First-principles data

[PBE] HfVN2 (#47), (001) biaxial strain, ε = -2.25%: first-shell N bond distance (max.) = 2.207 Å, strain perpendicular to the (001) plane = 0.801 %